DFT results

[r2SCAN+rVV10] Y2S3 (Ia-3): energy above hull (E_hull) = 13 meV/atom, cohesive energy E_c = 6.00 eV per atom, mass per unit volume = 3.59 g/cm3; vs observed: Y2S3 (P21/m): cohesive energy = 5.91 eV per atom (heats of formation); Y2S3 (δ, P21/m): density = 3.87 g/cm³
[r2SCAN+U] tetragonal rubidium thallium neptunium fluoride (RbTl2NpF8) (No. 119): energy above hull (E_hull) = 69 meV/atom, mass per unit volume = 6.44 g/cm3
[HSE06 hybrid DFT] monoclinic C6H5ClN6 (No. 7): theoretical band gap = 4.10 eV
[r2SCAN meta-GGA] monoclinic Zr-Ta compound Zr5Ta (No. 8): N(E_F) = 0.97 per eV per atom
[r2SCAN meta-GGA] orthorhombic Mg-Ni compound Mg2Ni (No. 70): mean Bader effective charge Q_B of Mg = 1.39 e, mean Bader effective charge Q_B of Ni = -2.78 e
[r2SCAN+rVV10] RbCmSe2 (R-3m): m_h* (ab plane) = 0.55 mₑ, hole effective mass along the c axis = 5.3 mₑ
[r2SCAN meta-GGA] monoclinic molybdenum cobalt silicide (MoCoSi) (No. 11): atomic volume = 12.5 Å3/atom
[r2SCAN+U] monoclinic CoMn2O4Si (No. 8): atomic volume = 12.2 Å3/atom
[r2SCAN meta-GGA] hexagonal hafnium tin antimonide (Hf6SnSb2) (No. 189): interband contribution to ε_2 at 3 eV = 8.5, interband contribution to ε_2 at 5 eV = 7.7
[r2SCAN+rVV10] tetragonal gold tin telluride (AuSn5Te4) (No. 139): DOS-weighted average of E − E_F over occupied Te 5s states = -11.67 eV, 5p orbital population per Te atom (occupied states) = 4.2, DOS-weighted average of E − E_F over occupied Te 5p states = -3.28 eV
[r2SCAN meta-GGA] Hf3ZrCo2 (Pmc21): mean Bader effective charge Q_B of Hf = 1.09 e, mean Bader effective charge Q_B of Zr = 1.21 e, mean Bader effective charge Q_B of Co = -2.24 e
[r2SCAN+rVV10] Rb2CaCdCl6 (Fm-3m): energy above hull (E_hull) = 24 meV/atom, cohesive energy E_c = 3.52 eV per atom, mass per unit volume = 3.07 g/cm3
[r2SCAN meta-GGA] tetragonal Mg-W-Ni compound MgWNi14 (No. 123): minimum Ni–Ni interatomic distance = 2.45 angstrom, Mg–Ni nearest-neighbor distance = 2.50 angstrom, W–Ni nearest-neighbor distance = 2.50 angstrom
[r2SCAN shifted to the HSE06 gap] monoclinic AcNO (No. 12): refractive index n for 589 nm light polarised normal to (001) = 2.21, refractive index for 589 nm light polarised parallel to the b-axis = 3.23, index of refraction for a-polarized light (589 nm) = 4.31
[r2SCAN meta-GGA] monoclinic barium calcium osmium oxide (Ba2CaOs3O12) (No. 5): energy above hull (E_hull) = 25 meV/atom, cohesive energy E_c = 5.47 eV per atom, mass per unit volume = 7.36 g/cm3, ΔE_f with SOC = -1.895 eV per atom
[r2SCAN meta-GGA] orthorhombic potassium sodium lithium hydride (KNa2LiH4) (No. 63): zz component of the K electric-field-gradient tensor in its principal axis system = 1.22 ×10²¹ V/m², quadrupole asymmetry parameter for potassium = 0.54, K quadrupolar coupling magnitude = 1.78 MHz, highest pure quadrupole resonance frequency of potassium = 0.933 MHz, zz component of the Na electric-field-gradient tensor in its principal axis system = 0.048 ×10²¹ V/m², quadrupole asymmetry parameter for sodium = 0.42